Calculated properties

La2Ge3 [P-1] by r2SCAN → heat of formation -0.86 eV per atom
MgCN2 [I-42d] by r2SCAN → heat of formation -0.66 eV per atom [lab value: MgCN2 (R-3m): formation enthalpy -61 kcal/mol, or -0.661 eV/atom (298 K)]
chalcopyrite AlCuTe₂ by HSE06 → heat of formation -0.51 eV per atom
tetragonal Hg₄AuI₂ [I4/mmm, no. 139] by r²SCAN+rVV10 → heat of formation -0.13 eV per atom